Simulation summary

r2SCAN meta-GGA predicts that BeB2C2 (Pmmn) has a Pugh ratio (K/G) of 1.24, a speed of sound (longitudinal) of 13.4 km/s, a transverse elastic wave velocity v_t of 8.37 km/s, a mean sound speed of 9.22 km/s, a Θ_D of 1386 K and a glass limit of κ_lat of 4.3 W/mK. r2SCAN meta-GGA gives tetragonal AlP (P4_2/mnm) an average electron effective mass of 0.39 m_0. r2SCAN meta-GGA gives tetragonal Ca5Ga2Pt (I4/mcm) a σ_abs/V for a small spherical nanoparticle in water at λ = 400–700 nm of 32 μm²/μm³ and a σ_abs/V for a small spherical nanoparticle in water at λ = 700–1350 nm of 7.3 μm²/μm³. r2SCAN meta-GGA predicts that orthorhombic Hf2Pt5Ru (Pbam) has a reflectivity for light of wavelength 450 nm of 53 %, a reflectivity for light of wavelength 550 nm of 52 %, a reflectivity for light of wavelength 633 nm of 51 % and a reflectivity for light of wavelength 650 nm of 52 %. r2SCAN meta-GGA predicts that monoclinic Ca3O12Sn4Sr (Pm) has an average QTAIM atomic volume of Sr of 15.3 Å^3, an average QTAIM atomic volume of Ca of 11.7 Å^3, an average QTAIM atomic volume of Sn of 9.7 Å^3 and an average QTAIM atomic volume of O of 13.6 Å^3. r²SCAN + SOC gives monoclinic CaO14P4Sn3 (P2_1/c) a valence-band spin splitting Δ_v of 0.00 meV, a linear-in-k valence-band spin-splitting parameter of 0.00 eV Å, a magnitude of the conduction-band spin splitting of 0.00 meV and a conduction-band spin-splitting coefficient α of 0.00 eV Å. r2SCAN meta-GGA predicts that monoclinic AuBaZn (C2/m) has a V/N of 27.4 Å³/atom. r2SCAN meta-GGA predicts that orthorhombic Mg3MnRh4 (Pmmm) has a largest spin magnetic moment in an atom-centered sphere of 3.75 μ_B. r²SCAN+rVV10 predicts that monoclinic Br5CaGeK (C2/c) has an energy above the ground-state hull of 57 meV/atom, a cohesive energy of 3.36 eV per atom and a mass density of 3.36 g/cc. r2SCAN meta-GGA predicts that monoclinic Am2K3O6Sr (C2/m) has an enthalpy of formation of -2.55 eV per atom. r2SCAN meta-GGA predicts that tetragonal GePtSn2Sr (I4mm) has a principal component of the electric field gradient at the strontium site of 1.97 ×10²¹ V/m², an electric field gradient asymmetry η at the strontium nucleus of 0.00, a magnitude of the Sr quadrupole coupling constant of 14.5 MHz, a highest Sr NQR frequency of 2.42 MHz, a principal component of the electric field gradient at the tin site of 21.2 ×10²¹ V/m² and an electric field gradient asymmetry η at the tin nucleus of 0.19. r2SCAN meta-GGA predicts that orthorhombic PTiV2 (Cmcm) has an enthalpy of formation of -0.84 eV per atom.